Sb<sub>5</sub>B<sub>24</sub>O<sub>2</sub>N<sub>22</sub>Br<sub>6</sub>F (P1, No. 1); rev-vdW-DF2; ρ<sub>calc</sub> 3.27 g cm⁻³; formation energy with respect to competing phases 28 meV per atom